Calculated properties

PBEsol ΔSCF on r²SCAN+rVV10 geometries run on bare α-Al2O3(0001), surface Al atom (bonded to 3 O, and to I of the adsorbate; 0.5 Å above the adsorbate-free surface's top heavy atom) beside reacted HfI4 (split into HfI3 (on Al and O) and I (on Al)), coverage 0.73 per nm² (remark: its lab check passed, but had no case like this; other products may be lower) finished: Al 2p3/2 core-level shift with respect to the substrate line = -0.79 eV